First-principles data

| Compound | Space group | Theory | Result |
|---|---|---|---|
| C3H5LiO2 | P21/c | r²SCAN+rVV10 | G-modulus 7.5 GPa; E-modulus 19.2 GPa; Poisson's ratio (μ) 0.27; ρ 1.36 g/cm3; B 13.5 GPa; universal anisotropy index (5G_V/G_R + K_V/K_R − 6) 0.94 |
| trigonal GaNi2Te3 | P-3m1, No. 164 | r²SCAN+rVV10 | minimum Ni–Te interatomic distance 2.50 Å; minimum Ni–Ga interatomic distance 2.53 Å |
| C4H10N8O6 | P-1 | r²SCAN+rVV10 | nitrogen 2p occupation number per atom 3.3; VBM-referenced center of mass of the occupied N 2p partial DOS -6.03 eV |
| orthorhombic SnLa | Cmmm, No. 65 | r2SCAN | mean Bader atomic volume of lanthanum 25.3 Å3; mean Bader atomic volume of tin 34.7 Å3 |
| hexagonal Pd7B3 | P6_3mc, No. 186 | r2SCAN | interband contribution to ε_2 at 0.5 eV 115; interband contribution to ε_2 at 0.75 eV 75; interband contribution to ε_2 at 1 eV 48; interband contribution to ε_2 at 1.25 eV 25; interband contribution to ε_2 at 1.5 eV 19; interband contribution to ε_2 at 2 eV 15 |
| trigonal RuZrCaO6 | P-31c, No. 163 | r2SCAN | bulk modulus B_0 107 GPa |
| triclinic CuPH2Se4 | P1, No. 1 | r2SCAN | copper 3d occupation number per atom 9.8; VBM-referenced center of mass of the occupied Cu 3d partial DOS -1.63 eV; phosphorus 3p occupation number per atom 3.0; hydrogen 1s occupation number per atom 0.7; VBM-referenced center of mass of the occupied H 1s partial DOS -5.80 eV; selenium 4p occupation number per atom 4.4 |
| CaCu2SiSe4 | I-42m | r2SCAN | Pugh's ductility index (B/G) 4.28; longitudinal speed of sound 3.95 km s⁻¹; transverse sound velocity 1.67 km s⁻¹; average sound velocity 1.89 km s⁻¹; T_D 197 K; κ_L,min 0.50 W/m-K |
| monoclinic La4P2SeCl | P2/m, No. 10 | r²SCAN+rVV10 | lanthanum 5d occupation number per atom 2.1; occupied La 5d band center relative to the Fermi level -2.91 eV; lanthanum 4f occupation number per atom 0.2; occupied La 4f band center relative to the Fermi level -2.32 eV; phosphorus 3p occupation number per atom 3.7; occupied P 3p band center relative to the Fermi level -2.83 eV |
| monoclinic Ga2Ba2Ge2As | C2/m, No. 12 | r2SCAN | distance between nearest germanium atoms 2.50 Å; minimum Ga–Ge interatomic distance 2.56 Å; minimum Ga–As interatomic distance 2.70 Å; minimum Ba–Ga interatomic distance 3.28 Å |
| monoclinic C4H18Cl3GdN6O8 | C2/c, No. 15 | r²SCAN+rVV10 | effective density of states for holes at room temperature 1.4e+21 cm^-3; ΔE to next VB (same spin) 0.00 eV; depth of the opposite-spin valence-band top below the VBM 0.00 eV |
| MgNiP4O12 | C2/c | r²SCAN+U | mean Bader atomic volume of magnesium 4.7 Å3; mean Bader atomic volume of nickel 8.7 Å3; mean Bader atomic volume of phosphorus 2.8 Å3; mean Bader atomic volume of oxygen 15.4 Å3 |